[one-shot HSE06 on r2SCAN+rVV10 orbitals and geometries] a free-standing (011) film of 8 cation layers cut from polar orthorhombic (Pca21) Hf0.5Zr0.5O2, polar axis c, Hf and Zr in alternate planes, at -3% biaxial strain, with 1 × (OH⁻ added on the positive face and H⁺ added on the negative face) per 35 Å² cell (remark: not checked against measurements; it may have no barrier to the lower form; sensitive to the arrangement of H; only metastable; the k-mesh can miss a band edge): electron affinity (polarization's positive face) = 2.63 eV, electron affinity (polarization's negative face) = 1.54 eV
[one-shot HSE06 on r2SCAN+rVV10 orbitals and geometries] a free-standing (110) film of 4 cation layers cut from rutile (P42/mnm) TiO2, 2×1 cell, with 1 × (3 O replaced by 2 N) on each face per 38 Å² cell (remark: not checked against measurements; one-shot gaps come out too wide in this compound; the k-mesh can miss a band edge): electron affinity (mean of both faces) = 3.46 eV, theoretical band gap (counting any surface states) = 3.7 eV